Relaxed structures from a DFT study of interstitial H in amorphous In-Ga-Zn oxide (In:Ga:Zn = 2:1:1)

They can include metastable forms and reference structures, such as a clean host or a free molecule. Learned potentials proposed many of the starting structures, and made any amorphous part.

A periodic cell (Ga18HIn36O99Zn18, charge +1), relaxed in r2SCAN:
172
Lattice="13.1053 0 0 0 13.1053 0 0 0 13.1053" pbc="T T T"
O 4.874 11.34 0.089
O 2.145 2.101 0.263
O 2.358 5.568 0.306
O 8.97 4.367 0.422
In 11.094 4.663 0.42
O 10.477 6.789 0.357
O 6.497 0.491 0.504
O 12.349 1.124 0.537
In 2.78 11.015 0.458
Zn 11.77 11.542 0.462
In 8.553 13.092 0.62
Ga 1.022 0.663 0.685
In 4.435 5.561 0.792
In 8.074 6.341 0.786
Ga 8.877 9.892 0.918
In 5.734 2.377 1.04
O 7.735 8.412 1.014
O 1.815 9.312 1.249
In 1.035 6.936 1.3
O 12.7 5.422 1.537
O 10.292 12.38 1.54
O 4.855 8.622 1.584
O 6.265 5.78 1.83
O 8.927 1.577 2.016
In 5.431 12.152 2.012
In 10.996 1.315 2.108
O 12.626 11.198 2.108
O 4.45 1.24 2.29
In 2.669 2.515 2.29
O 10.932 3.463 2.332
O 1.571 0.348 2.448
O 12.64 8.101 2.399
Ga 0.418 9.689 2.409
O 7.072 10.795 2.385
O 3.943 4.232 2.521
In 10.624 7.677 2.52
O 9.794 9.616 2.524
O 3.556 11.191 2.466
O 6.879 3.052 2.583
In 8.864 3.833 2.563
O 9.227 6.064 2.738
O 2.452 7.063 2.812
In 6.552 8.772 2.807
O 0.682 2.856 2.943
In 3.254 8.976 2.93
In 12.6 4.435 3.328
In 10.902 11.32 3.339
Zn 7.665 1.368 3.506
O 6.337 0.04 3.671
In 5.895 4.578 3.657
Zn 3.098 5.557 3.711
Zn 2.347 12.037 3.744
O 11.596 0.475 3.911
O 1.492 9.884 3.963
Zn 7.624 11.599 4.105
In 0.474 1.123 4.152
Ga 4.74 1.18 4.226
O 4.788 9.082 4.343
O 2.944 2.073 4.393
O 6.954 7.545 4.407
O 7.879 4.513 4.595
O 10.336 7.789 4.732
O 9.409 11.814 4.667
O 4.705 5.795 4.803
In 8.653 6.464 4.854
O 3.979 12.692 4.906
O 8.799 1.802 4.951
O 11.951 10.396 5.042
O 1.792 4.963 5.065
O 11.774 5.032 5.067
O 5.646 2.566 5.165
Zn 10.062 0.441 5.282
Ga 5.163 7.512 5.344
O 1.177 12.609 5.306
Ga 0.371 9.359 5.361
Zn 4.783 10.83 5.393
O 6.673 10.719 5.532
Ga 2.168 3.214 5.597
O 0.386 7.503 5.639
O 0.441 2.504 5.779
Zn 10.381 9.506 5.767
In 7.744 3.056 6.177
Ga 1.881 6.437 6.206
O 3.186 7.697 6.157
In 11.568 6.792 6.29
In 12.294 3.808 6.675
O 9.599 6.007 6.785
In 2.891 12.823 6.756
O 10.168 3.278 6.915
O 3.558 10.856 6.856
In 12.873 12.127 6.887
O 11.043 0.206 6.963
Zn 4.907 2.38 7.046
H 9.928 4.235 6.974
O 5.867 7.351 7.008
O 0.737 10.182 7.001
O 2.995 2.851 7.144
Ga 7.544 10.745 7.077
O 9.328 10.232 7.181
O 11.199 8.503 7.436
In 2.565 9.168 7.51
O 6.815 2.024 7.749
O 7.444 4.64 7.798
Zn 5.705 5.677 7.829
O 7.911 12.377 7.846
O 1.169 0.31 7.9
O 2.103 5.405 7.893
O 12.356 5.518 7.94
O 4.472 0.536 7.976
Zn 10.67 1.81 8.105
Zn 6.387 0.245 8.407
Ga 8.82 5.688 8.427
O 0.985 7.935 8.374
In 9.96 12.072 8.418
O 4.926 4.029 8.451
Zn 5.489 8.519 8.469
O 6.937 9.753 8.502
O 12.391 2.767 8.612
Ga 3.074 3.945 8.713
O 12.009 11.395 8.748
In 9.562 8.81 8.806
In 12.607 9.331 8.818
Ga 0.818 6.239 8.941
Ga 0.738 1.658 9.066
Zn 6.647 3.358 9.177
O 8.265 7.268 9.236
O 3.798 9.13 9.167
Zn 3.417 0.581 9.618
O 9.963 0.87 9.585
O 2.304 2.442 9.705
O 5.52 6.736 9.652
O 9.681 4.802 9.793
In 11.661 4.365 9.911
O 9.266 10.658 9.922
O 2.468 12.008 9.981
O 11.161 8.384 10.157
Ga 3.601 10.599 10.217
In 7.206 10.793 10.304
O 5.217 11.403 10.403
O 0.206 5.424 10.465
O 7.181 13.057 10.464
O 0.071 0.899 10.587
Ga 8.475 1.261 10.649
O 3.263 4.686 10.575
O 2.345 7.115 10.601
O 0.636 9.856 10.57
O 7.628 2.877 10.708
Ga 4.051 6.406 10.725
Ga 7.031 7.236 10.673
In 0.457 11.941 10.742
O 4.331 1.238 11.182
O 6.696 8.96 11.286
Ga 1.653 8.6 11.428
Zn 8.581 4.353 11.511
Zn 10.054 11.01 11.599
In 11.454 1.247 11.706
Zn 1.564 5.598 11.738
In 3.237 2.885 11.759
O 11.383 3.452 11.799
O 7.682 6.051 11.844
O 11.638 12.108 11.752
O 3.186 9.653 11.875
In 5.54 12.88 11.852
O 9.43 1.092 12.213
In 11.457 8.07 12.151
O 4.793 6.939 12.316
O 0.394 7.704 12.491
In 5.22 9.003 12.739
O 8.33 11.204 12.752
O 1.32 12.231 12.797
O 4.816 3.676 12.915
O 10.585 9.753 13.01

A periodic cell (Ga18HIn36O99Zn18, charge +1), relaxed in HSE06:
172
Lattice="13.1053 0 0 0 13.1053 0 0 0 13.1053" pbc="T T T"
O 4.861 11.376 0.101
O 2.154 2.116 0.289
O 2.352 5.571 0.292
O 10.502 6.788 0.343
O 8.98 4.387 0.406
In 11.096 4.671 0.406
O 6.512 0.493 0.506
In 2.796 11.018 0.479
Zn 11.734 11.503 0.483
O 12.36 1.152 0.56
In 8.568 13.103 0.614
Ga 1.029 0.684 0.722
In 4.422 5.532 0.765
In 8.078 6.348 0.764
Ga 8.902 9.878 0.905
O 7.766 8.404 1.031
In 5.729 2.355 1.056
In 1.031 6.921 1.289
O 1.817 9.337 1.257
O 12.706 5.401 1.52
O 4.861 8.673 1.568
O 10.295 12.399 1.556
O 6.259 5.797 1.78
O 8.928 1.588 2.007
In 5.436 12.136 2.018
In 10.991 1.315 2.113
O 12.608 11.174 2.123
O 4.442 1.254 2.299
In 2.675 2.532 2.315
O 10.921 3.464 2.312
O 12.636 8.085 2.374
Ga 0.414 9.675 2.416
O 7.048 10.787 2.413
O 1.559 0.369 2.482
In 8.86 3.838 2.524
O 3.946 4.249 2.509
In 10.624 7.676 2.517
O 9.817 9.613 2.507
O 3.559 11.199 2.481
O 6.878 3.077 2.566
O 9.229 6.061 2.717
O 2.453 7.074 2.783
In 6.548 8.775 2.79
In 3.251 8.979 2.917
O 0.703 2.878 2.984
In 12.575 4.424 3.301
In 10.892 11.312 3.345
Zn 7.664 1.386 3.502
In 5.912 4.645 3.59
O 6.333 0.054 3.652
Zn 3.098 5.577 3.704
Zn 2.344 12.056 3.751
O 11.602 0.52 3.912
O 1.484 9.864 3.965
Zn 7.607 11.604 4.123
In 0.471 1.141 4.177
Ga 4.741 1.179 4.23
O 4.774 9.068 4.332
O 2.962 2.092 4.403
O 6.966 7.556 4.385
O 7.855 4.526 4.572
O 9.404 11.855 4.634
O 10.335 7.757 4.718
O 4.725 5.817 4.76
In 8.649 6.458 4.831
O 3.969 12.701 4.916
O 8.773 1.82 4.967
O 11.929 10.341 5.007
O 1.841 4.973 5.086
O 11.827 5.025 5.061
O 5.643 2.54 5.191
Zn 10.064 0.468 5.272
Ga 5.176 7.516 5.332
O 1.159 12.622 5.326
Ga 0.362 9.352 5.36
Zn 4.763 10.818 5.39
O 6.653 10.725 5.543
Ga 2.183 3.223 5.607
O 0.386 7.502 5.675
O 0.464 2.508 5.803
Zn 10.394 9.465 5.789
In 7.661 3.055 6.138
Ga 1.888 6.435 6.222
O 3.18 7.698 6.186
In 11.563 6.773 6.275
In 12.311 3.805 6.677
O 9.595 5.989 6.749
O 3.522 10.849 6.839
In 2.883 12.81 6.756
O 10.239 3.26 6.905
H 9.933 4.192 6.928
In 12.879 12.138 6.92
O 11.043 0.19 6.952
O 5.852 7.344 6.999
O 0.717 10.182 6.996
Zn 4.886 2.369 7.067
Ga 7.526 10.703 7.081
O 2.99 2.872 7.165
O 9.303 10.186 7.179
O 11.197 8.467 7.449
In 2.537 9.17 7.51
O 6.804 2.021 7.744
O 7.452 4.631 7.782
Zn 5.718 5.675 7.838
O 1.18 0.302 7.921
O 2.092 5.415 7.916
O 12.353 5.51 7.923
O 7.889 12.329 7.856
O 4.455 0.519 7.976
Zn 10.688 1.79 8.102
Zn 6.386 0.241 8.385
Ga 8.836 5.678 8.397
O 0.975 7.954 8.421
In 9.936 12.055 8.391
O 4.922 4.036 8.475
Zn 5.449 8.505 8.461
O 6.89 9.743 8.504
O 12.405 2.763 8.631
Ga 3.071 3.953 8.731
O 11.949 11.361 8.697
In 9.582 8.801 8.818
In 12.598 9.343 8.824
Ga 0.777 6.242 8.92
Ga 0.743 1.649 9.086
Zn 6.66 3.351 9.167
O 8.283 7.262 9.217
O 3.772 9.161 9.156
O 9.932 0.837 9.545
Zn 3.423 0.589 9.628
O 2.3 2.444 9.725
O 5.521 6.744 9.661
O 9.703 4.812 9.77
In 11.667 4.348 9.913
O 9.243 10.646 9.918
O 2.476 12.021 10.026
O 11.167 8.413 10.174
Ga 3.603 10.61 10.227
In 7.19 10.787 10.275
O 5.22 11.396 10.433
O 0.176 5.455 10.459
O 7.182 13.046 10.48
O 0.063 0.882 10.596
Ga 8.484 1.242 10.638
O 3.259 4.679 10.599
O 2.368 7.128 10.619
O 0.644 9.882 10.573
O 7.658 2.868 10.69
Ga 4.056 6.398 10.733
Ga 7.047 7.25 10.654
In 0.502 11.95 10.835
O 4.335 1.233 11.199
O 6.691 8.961 11.292
Ga 1.657 8.611 11.418
Zn 8.582 4.363 11.487
Zn 10.06 11.016 11.581
In 11.477 1.243 11.741
Zn 1.569 5.608 11.71
In 3.246 2.87 11.775
O 11.393 3.45 11.801
O 7.7 6.072 11.827
O 11.658 12.105 11.775
O 3.191 9.662 11.883
In 5.548 12.883 11.861
O 9.454 1.069 12.194
In 11.476 8.069 12.153
O 4.792 6.926 12.324
O 0.404 7.728 12.495
In 5.197 8.985 12.717
O 8.362 11.211 12.786
O 1.351 12.254 12.843
O 4.822 3.648 12.926
O 10.595 9.747 12.991
